Computed values

Compound	Space group	Method	V/N [A^3/atom]
Y2Sc4AsS5	P1	r²SCAN	19
tetragonal Ca-Ta-Nb-Ru compound Ca₂TaNb₃Ru₆	I4mm, tetragonal	GGA-PBEsol	17